DFT results

crystal	symmetry	system	method	γ_surf [J/m^2]
tetragonal Zn2Pd2Sr	I4/mmm, tetragonal	(102) surface plane	r²SCAN	1.0
stannite SnHgCu2Se4	I-42m, tetragonal	(112) surface plane	r²SCAN+rVV10	0.5
orthorhombic PtMg2Sm	Cmcm, orthorhombic	(010) surface plane	r²SCAN	0.9
orthorhombic IrNiEr	Imma, orthorhombic	(001) surface plane, non-spin-polarized	r²SCAN	1.9